Computed values

crystal & symmetry & case & theory & remark & result \\
\hline
monoclinic Zr$_{5}$HfC$_{3}$N$_{3}$ & Cm & (001) in-plane biaxial strain of -3.6% & LAK & - & mean density of states in a window of roughly ±0.4 eV centred on E$_{F}$ 0.261 states/eV per atom \\
monoclinic CuSrBaAsO & Cm & - & sX-LDA & doubtful: it includes the strain energy of another functional's geometry & energy relative to the Pm ordering with 57% unlike pairs 3.947 meV per atom \\
trigonal CoFe$_{2}$La$_{6}$Ba$_{3}$ & P$\bar{3}$1m & - & DFT-PBEsol & - & incompressibility 22 GPa \\
Ti5Mo4Al & P4/mmm & - & DFT-r2SCAN & - & mean density of states in a window of roughly ±0.2 eV centred on E$_{F}$ 1.302 states/eV per atom \\
trigonal ZnBe$_{3}$S$_{2}$Te$_{2}$ & P3m1 & - & AK13 & doubtful & electron effective mass m* 0.67 m₀ \\
orthorhombic Al$_{2}$In$_{2}$PAs$_{3}$ & Cmmm & - & mBEEF & - & mean atomic volume 20.0 Å^3/atom \\
tetragonal AlCoFe & I4mm & - & SevenNet-0 (machine-learned potential) & doubtful: it relaxed to a cell whose proportions differ from the given one's by over 8% & mean atomic volume 11.8 Å^3/atom \\
tetragonal Zn$_{2}$RuTi$_{3}$ & I4/mmm & I4/mmm site ordering, fraction of unlike pairs = 67% & r²SCAN-L & doubtful: it includes the strain energy of another functional's geometry & ΔE$_{f}$ -0.34 eV/atom \\
monoclinic VZrHfS$_{6}$ & Cm & treated as non-magnetic & BEEF-vdW & - & mean density of states in a window of roughly ±0.4 eV centred on E$_{F}$ 0.661 states/eV per atom \\
hexagonal InB$_{2}$N$_{3}$ & P6$_{3}$/m & - & rVV10 & - & C$_{44}$ -3.09 GPa \\
monoclinic NiRu$_{3}$W$_{2}$ & Cm & (100) in-plane biaxial strain of +2.4% & DFT-HSE06 & - & computed band gap E$_{g}$ 0.00 eV \\
monoclinic Mo$_{7}$W$_{5}$ & P2/m & - & PET-OMat-S (machine-learned potential) & - & softest optical mode frequency at q = 0 (negative if unstable) 115.0 cm-1 \\